Computed values

Compound	Case	Functional	Remark	⁷¹Ga quadrupolar coupling constant C_Q [MHz]
Ga-Zn-O in the amorphous phase (Ga:Zn at. ratio 5:1)	Ga atom (bonded to 4 O at 1.85 to 1.92 Å), quenched sample no. 8, free of defects	HSE06 on r2SCAN geometries	such values missed their lab check; a learned potential made the glass	10.2